First-principles data

Ba2Cu2Cd2S5 (C2/m) by MACE-MPA-0 (machine-learned potential) → cell volume per atom 24.2 A^3/atom